## hafnium tritelluride [No. 11]
r²SCAN+rVV10 results
per-atom electron population of the occupied Hf(5d) states: 3.0
per-atom electron population of the occupied Te(5s) states: 1.8
occupied Te 5s band center relative to the Fermi level: -11.18 eV
per-atom electron population of the occupied Te(5p) states: 4.2
occupied Te 5p band center relative to the Fermi level: -2.81 eV

## Rh$_3$YSi$_7$ [No. 167]
DFT (r2SCAN) results
per-atom electron population of the occupied Y(4d) states: 2.2
occupied Y 4d band center relative to the Fermi level: -4.02 eV
per-atom electron population of the occupied Rh(4d) states: 8.3
occupied Rh 4d band center relative to the Fermi level: -4.32 eV
per-atom electron population of the occupied Si(3p) states: 2.7
occupied Si 3p band center relative to the Fermi level: -5.05 eV

## ordered K$_{0.5}$Li$_{0.5}$AgCl$_2$ [No. 23]
r²SCAN+rVV10 results
per-atom electron population of the occupied K(3p) states: 6.0
normalized first moment of the occupied K 3p projected density of states about the VBM: -13.03 eV
per-atom electron population of the occupied Ag(4d) states: 9.9
normalized first moment of the occupied Ag 4d projected density of states about the VBM: -2.88 eV
per-atom electron population of the occupied Cl(3p) states: 5.7
normalized first moment of the occupied Cl 3p projected density of states about the VBM: -3.25 eV

## Zn$_8$PdCa$_3$ [No. 166]
DFT (r2SCAN) results
per-atom electron population of the occupied Pd(4d) states: 9.6
occupied Pd 4d band center relative to the Fermi level: -3.22 eV
per-atom electron population of the occupied Zn(3d) states: 10
occupied Zn 3d band center relative to the Fermi level: -7.47 eV

## Ca2BiZnO5 [Cmc21]
DFT (r2SCAN) results
per-atom electron population of the occupied O(2p) states: 5.2
normalized first moment of the occupied O 2p projected density of states about the VBM: -2.86 eV

## In$_3$Cu$_2$Hf$_3$ [No. 189]
DFT (r2SCAN) results
per-atom electron population of the occupied In(5p) states: 2.4
occupied In 5p band center relative to the Fermi level: -3.07 eV

## Cu$_2$FrIBr$_2$ [No. 11]
r²SCAN+rVV10 results
per-atom electron population of the occupied Cu(3d) states: 9.9
normalized first moment of the occupied Cu 3d projected density of states about the VBM: -1.43 eV
per-atom electron population of the occupied I(5p) states: 5.4
normalized first moment of the occupied I 5p projected density of states about the VBM: -3.64 eV
per-atom electron population of the occupied Br(4p) states: 5.6
normalized first moment of the occupied Br 4p projected density of states about the VBM: -3.24 eV

## Mg2Al3TiS8 [R-3m]
DFT (r2SCAN) results
per-atom electron population of the occupied Al(3p) states: 1.7
per-atom electron population of the occupied Ti(3d) states: 2.5
normalized first moment of the occupied Ti 3d projected density of states about the VBM: -2.50 eV
per-atom electron population of the occupied S(3p) states: 4.9
normalized first moment of the occupied S 3p projected density of states about the VBM: -3.64 eV

## SnRhTi [No. 8]
DFT (r2SCAN) results
per-atom electron population of the occupied Sn(5p) states: 3.0
normalized first moment of the occupied Sn 5p projected density of states about the VBM: -3.10 eV

## ordered CaCuSb$_{0.5}$P$_{0.5}$ [No. 187]
DFT (r2SCAN) results
per-atom electron population of the occupied Cu(3d) states: 9.8
occupied Cu 3d band center relative to the Fermi level: -3.85 eV
per-atom electron population of the occupied Sb(5s) states: 1.7
occupied Sb 5s band center relative to the Fermi level: -10.49 eV
per-atom electron population of the occupied Sb(5p) states: 4.7
occupied Sb 5p band center relative to the Fermi level: -3.48 eV

## Ru$_3$Tb$_2$Ge$_5$ [No. 72]
DFT (r2SCAN) results
per-atom electron population of the occupied Ge(4p) states: 2.7
occupied Ge 4p band center relative to the Fermi level: -3.73 eV

## C12H14Cl2N2Pd [P-1]
r²SCAN+rVV10 results
per-atom electron population of the occupied C(2p) states: 2.9
normalized first moment of the occupied C 2p projected density of states about the VBM: -4.97 eV
per-atom electron population of the occupied Cl(3p) states: 5.6
normalized first moment of the occupied Cl 3p projected density of states about the VBM: -1.66 eV

## AgIr$_4$Y$_5$ [No. 123]
DFT (r2SCAN) results
per-atom electron population of the occupied Y(4d) states: 2.1
occupied Y 4d band center relative to the Fermi level: -2.74 eV
per-atom electron population of the occupied Ir(5d) states: 8.1
occupied Ir 5d band center relative to the Fermi level: -2.60 eV
per-atom electron population of the occupied Ag(4d) states: 9.8
occupied Ag 4d band center relative to the Fermi level: -5.29 eV

## Ga$_3$YSrO$_7$ [No. 35]
DFT (r2SCAN) results
per-atom electron population of the occupied Y(4d) states: 1.1
normalized first moment of the occupied Y 4d projected density of states about the VBM: -2.16 eV
per-atom electron population of the occupied Ga(4s) states: 0.5
normalized first moment of the occupied Ga 4s projected density of states about the VBM: -4.96 eV
per-atom electron population of the occupied Ga(4p) states: 0.8
normalized first moment of the occupied Ga 4p projected density of states about the VBM: -2.86 eV

## La2PtCu5 [Cmcm]
DFT (r2SCAN) results
per-atom electron population of the occupied Cu(3d) states: 9.7
occupied Cu 3d band center relative to the Fermi level: -3.07 eV

## BaZn$_2$B$_2$O$_6$ [No. 2]
DFT (r2SCAN) results
per-atom electron population of the occupied Ba(5p) states: 5.9
normalized first moment of the occupied Ba 5p projected density of states about the VBM: -10.61 eV
per-atom electron population of the occupied Zn(3d) states: 9.9
normalized first moment of the occupied Zn 3d projected density of states about the VBM: -4.37 eV
per-atom electron population of the occupied B(2p) states: 1.1
normalized first moment of the occupied B 2p projected density of states about the VBM: -4.43 eV

## Cu$_7$Mg$_6$ [No. 166]
DFT (r2SCAN) results
per-atom electron population of the occupied Cu(3d) states: 9.8
occupied Cu 3d band center relative to the Fermi level: -3.07 eV

## Ir$_3$Co$_3$Mo$_2$ [No. 6]
DFT (r2SCAN) results
per-atom electron population of the occupied Mo(4d) states: 5.3
occupied Mo 4d band center relative to the Fermi level: -3.49 eV
per-atom electron population of the occupied Co(3d) states: 7.7
occupied Co 3d band center relative to the Fermi level: -2.45 eV
per-atom electron population of the occupied Ir(5d) states: 7.9
occupied Ir 5d band center relative to the Fermi level: -3.86 eV

## CaAuBi [F-43m]
r²SCAN+rVV10 results
per-atom electron population of the occupied Au(5d) states: 9.8
occupied Au 5d band center relative to the Fermi level: -5.28 eV
per-atom electron population of the occupied Bi(6s) states: 1.9
occupied Bi 6s band center relative to the Fermi level: -11.58 eV
per-atom electron population of the occupied Bi(6p) states: 4.2
occupied Bi 6p band center relative to the Fermi level: -3.01 eV

## VTi$_2$Si$_6$ [No. 21]
DFT (r2SCAN) results
per-atom electron population of the occupied Ti(3d) states: 3.2
occupied Ti 3d band center relative to the Fermi level: -1.91 eV
per-atom electron population of the occupied V(3d) states: 4.2
occupied V 3d band center relative to the Fermi level: -1.80 eV
per-atom electron population of the occupied Si(3p) states: 2.8
occupied Si 3p band center relative to the Fermi level: -4.11 eV

## ordered Zr$_{0.5}$Ti$_{0.5}$Sb$_{0.5}$As$_{0.5}$ [No. 187]
DFT (r2SCAN) results
per-atom electron population of the occupied Sb(5p) states: 3.7
occupied Sb 5p band center relative to the Fermi level: -3.01 eV
per-atom electron population of the occupied As(4s) states: 1.5
occupied As 4s band center relative to the Fermi level: -11.93 eV
per-atom electron population of the occupied As(4p) states: 3.8
occupied As 4p band center relative to the Fermi level: -3.97 eV

## Bi$_5$LaCa$_2$ [No. 139]
r²SCAN+rVV10 results
per-atom electron population of the occupied La(5d) states: 2.1
per-atom electron population of the occupied La(4f) states: 0.2
occupied La 4f band center relative to the Fermi level: -1.13 eV
per-atom electron population of the occupied Bi(6s) states: 1.8
occupied Bi 6s band center relative to the Fermi level: -10.71 eV
per-atom electron population of the occupied Bi(6p) states: 3.6

## YAs$_3$S$_6$ [No. 11]
r²SCAN+rVV10 results
per-atom electron population of the occupied Y(4d) states: 1.8
per-atom electron population of the occupied As(4s) states: 1.9
normalized first moment of the occupied As 4s projected density of states about the VBM: -10.33 eV
per-atom electron population of the occupied As(4p) states: 2.6
per-atom electron population of the occupied S(3p) states: 4.5
normalized first moment of the occupied S 3p projected density of states about the VBM: -2.93 eV

## Ti$_3$InS$_6$ [No. 164]
r²SCAN+rVV10 results
per-atom electron population of the occupied In(5s) states: 1.5
occupied In 5s band center relative to the Fermi level: -4.14 eV
per-atom electron population of the occupied In(5p) states: 1.3
per-atom electron population of the occupied Ti(3d) states: 2.7
per-atom electron population of the occupied S(3p) states: 4.6
occupied S 3p band center relative to the Fermi level: -3.52 eV

## Cr$_2$Rb$_2$GeSe$_6$ [No. 12]
r²SCAN+rVV10 results
per-atom electron population of the occupied Ge(4p) states: 2.2
per-atom electron population of the occupied Se(4p) states: 4.7
normalized first moment of the occupied Se 4p projected density of states about the VBM: -2.35 eV

## LaTl$_2$CsCl$_6$ [No. 146]
r²SCAN+rVV10 results
per-atom electron population of the occupied Cs(5p) states: 6.0
normalized first moment of the occupied Cs 5p projected density of states about the VBM: -6.50 eV
per-atom electron population of the occupied Tl(6s) states: 2.0
normalized first moment of the occupied Tl 6s projected density of states about the VBM: -2.82 eV
per-atom electron population of the occupied Tl(6p) states: 0.7
per-atom electron population of the occupied La(5d) states: 1.5

## BiLi$_4$K$_2$Sb [No. 25]
r²SCAN+rVV10 results
per-atom electron population of the occupied K(3p) states: 6.0
normalized first moment of the occupied K 3p projected density of states about the VBM: -14.90 eV
per-atom electron population of the occupied Bi(6s) states: 1.7
normalized first moment of the occupied Bi 6s projected density of states about the VBM: -9.85 eV
per-atom electron population of the occupied Bi(6p) states: 4.8
normalized first moment of the occupied Bi 6p projected density of states about the VBM: -1.25 eV

## La5Pd2Ge2 [Cmce]
DFT (r2SCAN) results
per-atom electron population of the occupied La(5d) states: 2.1
occupied La 5d band center relative to the Fermi level: -1.79 eV
per-atom electron population of the occupied La(4f) states: 0.2
occupied La 4f band center relative to the Fermi level: -1.60 eV
per-atom electron population of the occupied Pd(4d) states: 9.2
occupied Pd 4d band center relative to the Fermi level: -3.33 eV

## BiRh$_3$Te [No. 26]
DFT (r2SCAN) results
per-atom electron population of the occupied Rh(4d) states: 8.4
occupied Rh 4d band center relative to the Fermi level: -2.44 eV
per-atom electron population of the occupied Bi(6s) states: 1.7
occupied Bi 6s band center relative to the Fermi level: -11.83 eV
per-atom electron population of the occupied Bi(6p) states: 3.0
occupied Bi 6p band center relative to the Fermi level: -4.13 eV

## Li2CaGeCl6 [C2/c]
r²SCAN+rVV10 results
per-atom electron population of the occupied Ge(4s) states: 1.9
normalized first moment of the occupied Ge 4s projected density of states about the VBM: -5.30 eV
per-atom electron population of the occupied Ge(4p) states: 1.5
per-atom electron population of the occupied Cl(3p) states: 5.6
normalized first moment of the occupied Cl 3p projected density of states about the VBM: -2.28 eV

## Sn$_4$RhBa [No. 63]
DFT (r2SCAN) results
per-atom electron population of the occupied Ba(5p) states: 5.9
occupied Ba 5p band center relative to the Fermi level: -13.84 eV
per-atom electron population of the occupied Rh(4d) states: 8.5
occupied Rh 4d band center relative to the Fermi level: -2.65 eV
per-atom electron population of the occupied Sn(5s) states: 1.6
occupied Sn 5s band center relative to the Fermi level: -7.20 eV

## SnAu$_5$Sr$_6$ [No. 71]
DFT (r2SCAN) results
per-atom electron population of the occupied Au(5d) states: 9.9
occupied Au 5d band center relative to the Fermi level: -4.46 eV
per-atom electron population of the occupied Sn(5s) states: 1.7
occupied Sn 5s band center relative to the Fermi level: -6.87 eV
per-atom electron population of the occupied Sn(5p) states: 4.1
occupied Sn 5p band center relative to the Fermi level: -1.22 eV